First-principles data

With r2SCAN+rVV10, we obtain for Bi$_2$Co$_3$S$_2$ (I2$_1$3) a bulk modulus of 78 GPa.
Calculations on Ni$_2$Zr$_3$Lu$_3$ (Amm2) with r2SCAN yield an energy above competing phases of 79 meV/atom.
With r2SCAN+rVV10, we obtain for Al$_4$Ga$_2$Zn$_3$Se$_{12}$ (C2) a shear modulus of 28 GPa and a Young's modulus of 70 GPa.
Calculations on a (001)-oriented AlMn$_2$CuO$_6$ surface (C2/m) (on: cation) with r2SCAN+U yield an adsorption energy of CO on a metal or metalloid ion of -2.01 eV, an adsorption energy of H2O on a metal or metalloid ion of -1.26 eV and an adsorption energy of CO on a metal or metalloid ion less that of H2O of -0.75 eV.
Calculations on ordered GeSe$_{0.75}$S$_{0.25}$ (Pmn2$_1$) with HSE06 with spin-orbit coupling where it matters, averaged at 300 K, over all directions yield a mean hole mass in HSE06 of 0.40 mₑ.
With r2SCAN, we obtain for Al$_{12}$In$_4$Mg$_{13}$ (I$\bar{4}$3m) a net magnetic moment of 0.00 μB/atom.
With r2SCAN, we obtain for NiB48As8 (Cm) a volume of 9.2 Å³/atom.
Calculations on ZnCu$_2$Lu$_3$N (Fd$\bar{3}$m) with r2SCAN yield a formation energy of -0.76 eV/atom.
Calculations on Zr$_2$Sm$_2$O$_5$SeS (C2/m) with r2SCAN yield a density of 5.81 g/cm³ and an energy above competing phases of 10 meV/atom.
With r2SCAN+rVV10, we obtain for a (100)-oriented Sr$_{14}$K$_2$Ge$_3$Te$_9$ surface (P1) (remark: may be polar) a surface energy of 0.60 J/m2.
With r2SCAN, we obtain for the (001) surface of Mg5RhPd5Pb (P4/mmm) an adsorption energy of whole H2S in r2SCAN of -0.16 eV.
Calculations on Co$_2$Fe (I4/mmm) with r2SCAN yield a formation energy of -0.14 eV/atom.
With r2SCAN, we obtain for GaScAgYO$_5$ (P31m) a bulk modulus of 152 GPa.
With r2SCAN, we obtain for Ga$_2$NiYCaSi (I$\bar{4}$m2) a bulk modulus of 75 GPa.
Calculations on a (0001)-oriented Al$_3$CuY$_2$ surface (P6$_3$/mmc) with r2SCAN yield a work function of 2.92 eV.
Calculations on a (20$\bar{2}$1)-oriented ScLuSb$_2$ surface (P$\bar{3}$m1) with r2SCAN+rVV10 yield a work function of 4.11 eV.